Simulation summary

When Ni3CoFeRuO8 (R3m) is calculated with r2SCAN+U, the calculated VBM–CBM gap is 0.6 eV.
When ScGaN2 (R-3m) is calculated with DFT (r2SCAN), the E_form is -1.1 eV atom⁻¹.
When NbInF₈ (C2/c) is calculated with r2SCAN+rVV10, the D_calc is 4.26 g cm⁻³, the decomposition energy ΔEd (compound minus competing phases) is 38 meV per atom and the cohesive energy is 4.77 eV atom⁻¹.
When Zr₃Hf₄GeO₁₆ (I4̄m2) is calculated with hybrid DFT (HSE06), the E_form is -3.3 eV atom⁻¹.
We ran DFT (r2SCAN) on the (001) surface of LuTaRu4Sn2 (P4/mmm) and found that its surface formation energy is 2.0 J m⁻².
When Si₃B₄ (P1̄) is calculated with DFT (r2SCAN), the mean atomic volume is 13 A^3/atom.
We ran DFT (r2SCAN) on Rb3CdO2(NO3) (C2/c) and found that its net magnetic moment μ is 0.0 μB per atom.
We ran DFT (r2SCAN) on ZrKRb₂TeBrF₄ (I4mm) and found that its K0 is 19 GPa.
When FeI₃ (iron triiodide) (Fd3̄m) is calculated with r2SCAN+U+rVV10, the E_form is -0.1 eV atom⁻¹.
We ran r2SCAN+rVV10 on Sc₂SbS₅ (P1̄) and found that its D_calc is 3.41 g cm⁻³, its decomposition energy ΔEd (compound minus competing phases) is 76 meV per atom and its cohesive energy is 4.73 eV atom⁻¹.
When Mn₂MgCa₂O₂N₂ (100) (I4/mmm) is calculated with DFT (r2SCAN), the VBM depth below vacuum is 2.8 eV.
When SbO(AsO4) (C2/c) (no spin) is calculated with r2SCAN+rVV10, the E_form is -1.4 eV atom⁻¹.
When K₂O (dipotassium monoxide) (Pnma) is calculated with DFT (r2SCAN), the K0 is 29 GPa.
We ran DFT (r2SCAN) on Co₂Fe₃ (I4/mmm) and found that its D_calc is 8.24 g cm⁻³, its decomposition energy ΔEd (compound minus competing phases) is 3 meV per atom, its cohesive energy is 4.88 eV atom⁻¹ and its total DOS at the Fermi energy is 0.34 per eV per atom.
We ran DFT (r2SCAN) on AlMn₂Ge₂ (P6₃/mmc) and found that its site magnetic moment (max.) is 3.35 μB, its net magnetization is 0.00 T, its Fermi-level spin polarization magnitude is 0.00 % and its min(E_non-FM) − EFM is -28 meV per magnetic atom.
When Os₂Tc₅Re₂Ge (Amm2) is calculated with DFT (r2SCAN), the modulus of rigidity is 128 GPa and the Young's modulus (Y) is 340 GPa.
We ran DFT (r2SCAN) on ZnMoN2 (R3m) and found that its calculated VBM–CBM gap is 0.6 eV.
When TiCaP₂O₆ (P2₁) is calculated with r2SCAN+U, the mean atomic volume is 13 A^3/atom.
We ran DFT-PBEsol on Fe₂ThGeC (Cmcm) and found that its modulus of rigidity is 85 GPa and its Young's modulus (Y) is 220 GPa.
When Ru₂NdO₅ (Pbam) is calculated with DFT (r2SCAN) (remark: 4f moments left out), the site magnetic moment (max.) is 0.94 μB, the net magnetization is 0.36 T, the Fermi-level spin polarization magnitude is 99 % and the min(E_non-FM) − EFM is 4 meV per magnetic atom.
We ran PBEsol+DMFT at 600 K with a fixed double counting on Cr3S4 (I41/amd) (double counting: fixed, bands: pbesol, kelvin: 600) and found that its magnetic-ion character at the poorer band edge in DMFT, set to 0 if gapless or if a wide band determines the gap is 0.00 % and its mean persistent Cr moment (DMFT) is 3.37 μB.
When Sn₃In₂RuNb (Fmm2) is calculated with DFT (r2SCAN), the E_form is -0.1 eV atom⁻¹.
When InCr₂As₃ (Pmn2₁) is calculated with r2SCAN+rVV10, the mean atomic volume is 20 A^3/atom.
When Sn₂ZnAgTa₂TiGe (C2) is calculated with DFT (r2SCAN) (remark: the magnetic order is undecided), the net magnetic moment μ is 0.0 μB per atom.
We ran PBEsol+DMFT at 600 K with a fixed double counting, paramagnetic on Ti₂MgCN₂ (P3̄m1) (double counting: fixed, bands: pbesol, kelvin: 600) and found that its DMFT bandgap Eg in the PM phase is 0.0 eV, its m*/m_band (DMFT) is 1.05, its DMFT electronic specific heat coefficient per formula unit is 1.4 mJ/(mol K²), its maximum persistent local moment μ_loc (one Cartesian component, paramagnetic DMFT) is 0.02 μB and its largest DMFT instantaneous on-site magnetic moment (z component) is 1.42 μB.
When BePd₂IrMn₂ (P4/mmm) is calculated with DFT (r2SCAN), the modulus of rigidity is 84 GPa and the Young's modulus (Y) is 217 GPa.
When Nb₃YC₃ (Cm) is calculated with DFT-PBEsol, the D_calc is 7.07 g cm⁻³ and the total DOS at the Fermi energy is 0.26 per eV per atom.
When LuZrCN (R3m) is calculated with DFT (r2SCAN), the modulus of rigidity is 155 GPa and the Young's modulus (Y) is 368 GPa.
We ran r2SCAN+rVV10 on CuMnRhO4 (Imma) and found that its D_calc is 6.53 g cm⁻³, its decomposition energy ΔEd (compound minus competing phases) is -9 meV per atom and its cohesive energy is 4.91 eV atom⁻¹.
We ran DFT (r2SCAN) on NiPt5Sb (P4/mmm) and found that its site magnetic moment (max.) is 1.21 μB, its net magnetization is 0.00 T, its Fermi-level spin polarization magnitude is 0.00 % and its min(E_non-FM) − EFM is -71 meV per magnetic atom.
We ran DFT (r2SCAN) on BiTiLa (P4/nmm) and found that its net magnetic moment μ is 0.6 μB per atom.
We ran DFT (r2SCAN) on NaAgSiF6 (Pnma) and found that its D_calc is 4.07 g cm⁻³, its decomposition energy ΔEd (compound minus competing phases) is 11 meV per atom and its cohesive energy is 4.44 eV atom⁻¹.